Calculated properties

[PBEsol with ACBN0's U's] Y3MoO6 (space group R-3): site-averaged ACBN0 Hubbard correction U for the p manifold of the anion with the highest electronegativity = 8.2 eV